DFT results

rev-vdW-DF2 gives Ga<sub>2</sub>Co [P4/mmm] a bulk modulus of 125 GPa.
DFT (PBEsol) gives K2S [Fm-3m] a bulk modulus of 21 GPa.
PET-MAD-S 1.6 (machine-learned potential) predicts that Pb<sub>3</sub>Zr<sub>4</sub>Y<sub>4</sub>Sb [I4mm] has a bulk modulus of 64 GPa.
DFT (PBEsol) gives In<sub>2</sub>CaO<sub>4</sub> [Cmcm] a bulk modulus of 147 GPa.